r2SCAN run on Zn3S2Se (space group Cm, monoclinic), Sb_S (site 1 of 4), x_Sb = 8.33% finished: net spin moment of the cell = 0.999 μB, largest spin moment on one atom = 0.249 μB
PBE+D3(BJ) run on rhombohedral zinc thioindate (space group R3m, rhombohedral), Sn_In (6-fold site), x_Sn = 12.5% (remark: doubtful: the moment doesn't fit the electron count, so bands are partly filled on this k-mesh) finished: net spin moment of the cell = 0.608 μB, largest spin moment on one atom = 0.142 μB
LDA run on Si3H, Vac_H (q = 0) in a sheet, 32-atom host supercell finished: net spin moment of the cell = 1 μB, largest spin moment on one atom = 0.209 μB
rSCAN run on Si5Ge3 (space group P-43m), In substituting for Si (next to 4 Si), 20% In (remark: doubtful) finished: net spin moment of the cell = 0.277 μB, largest spin moment on one atom = 0.025 μB